Computed values

Al₂O₃/cation-terminated In₀.₅Ga₀.₅As(001), O atom (bonded to 2 Al at 1.73 to 1.83 Å with an angle of 131°; 4.6 Å from the defect's centre; 2.7 Å into the amorphous Al2O3 from the interface) at an As vacancy (charge +3; 1.9 Å into the In0.5Ga0.5As from the interface) in a stack; PBEsol ΔSCF on HSE06 geometries (remark: atoms' shifts narrowly missed their lab check; one small model of the interface; the alloy is an ordered stand-in; includes a wider rearrangement of the stack; a bond of the stack has broken; not converged with the cell's size); O 1s core-level shift relative to the same atom in the defect-free structure: 0.54 eV; O 1s chemical shift due to initial-state effects, relative to the same atom in the defect-free system: 0.53 eV